DFT results

* α-Al2O3 (R-3c), N on O's site, charge +2, spin 1/2, about C1 symmetry, nucleus: Al with 5 O at 1.85 to 1.99 Å and 1 N at 1.96 Å, 1.96 Å from the atom with the most spin: HSE (remark: the isotropic part lacks core polarization) ²⁷Al isotropic hyperfine coupling constant -20.0 MHz, b(²⁷Al) = (A∥ − A_iso)/2 0.55 MHz
* AlN, substitutional O on the N site complexed with an Al monovacancy, charge +1, spin 3/2, about Cs symmetry, nucleus: Al with 4 N at 1.87 to 1.88 Å, 1.88 Å from the atom with the most spin, mean of 2 alike, the higher in isotropic coupling's size of 2 such: DD-PBE0 on HSE06 geometries (remark: a state with opposed spins is lower; the ground state is unsure; the isotropic part lacks core polarization) ²⁷Al isotropic hyperfine coupling constant -9.61 MHz, b(²⁷Al) = (A∥ − A_iso)/2 0.41 MHz